CaF₂ (P6̄2m, no. 189), neutral Hᵢ defect, 27-site supercell | r2SCAN meta-GGA | net magnetic moment of the simulation cell (spin only): 1 μB
Ni₄PdCo₂ (R3̄m, no. 166) | EAM (force field) | elastic stiffness constant C44: 60.74 GPa | Poisson's ratio (Voigt–Reuss–Hill average): 0.326 | speed of sound (longitudinal, polycrystalline): 5.333 km s⁻¹ | polycrystalline transverse sound velocity: 2.708 km s⁻¹ | θD from elastic constants: 398.4 K
In5P3S3 (Pm), Tl substituting for In (next to 1 P and 3 S), 1 in 15 | HSE06 hybrid DFT | calculated maximum bandgap in the neighbourhood of the Fermi energy: 1.641 eV | calculated occupied-unoccupied gap: 1.641 eV
La2Pd3Ge5 (C2/c), neutral Ge interstitial, 40-atom cell | HSEsol | density of states within about 0.4 eV of the Fermi energy: 0.275 states/eV per atom
Sc6Ga2N (Fm-3m), (111) surface, 10.0 Å film | r2SCAN+rVV10 | calculated band gap: 0.0 eV
ScAuSi (P-6m2), (11-20) surface, 6.3 Å film | HSE06 hybrid DFT (remark: doubtful: it includes the strain energy of another functional's geometry) | specific surface energy: 1.6 J/m2
SnZnLa (P6₃/mmc, no. 194), Zr_{La} defect (site 1 of 2), 1 of 12 replaced | MACE-MPA-0 (machine-learned potential) | ΔE_sub: 1.8 eV
LaYAl2 (P4/mmm), (110) surface, 5.2 Å film | r2SCAN meta-GGA | workfunction: 2.9 eV
Sn₃VSSe₇ (Cm, no. 8), ultrathin sheet, layer number N = 1 | rVV10 | cleavage energy Ecl: 0.4 J/m2
Ge₂SiN₄ (I4₁/amd, no. 141), Ga_{Ge} defect, 1 of 8 replaced | HSE06 hybrid DFT (remark: doubtful) | calculated maximum bandgap in the neighbourhood of the Fermi energy: 2.046 eV | net magnetic moment of the simulation cell (spin only): 0.989 μB
PdLa₂Ca (Pnma, no. 62) | DFT (PBEsol) | lowest zone-center optical phonon frequency (negative if imaginary): 33.37 cm⁻¹
Zn6S5Te (R3), P substituting for S (site 3 of 3), 1 in 20 | AK13 | largest local spin magnetic moment μ_spin: 0.182 μB
InK₄Br₅ (I4/m, no. 87), (001) surface plane, film thickness 9.8 Å | PBEsol+D3 | EA: 2.0 eV
La2Pd5Zn2 (P4/mmm), neutral Zn interstitial, 36-atom cell, from the pure elements | r2SCAN meta-GGA | formation energy E_f: 1.1 eV
AgAu (P6̄m2, no. 187), Cd_{Au} defect, x_Cd = 8.33% | DFT (PBEsol) | density of states within about 0.4 eV of the Fermi energy: 0.245 states/eV per atom
AlNaSe₂ (I4/mcm, no. 140), (100) surface plane, film thickness 15.1 Å | HSE06 hybrid DFT | IP: 6.7 eV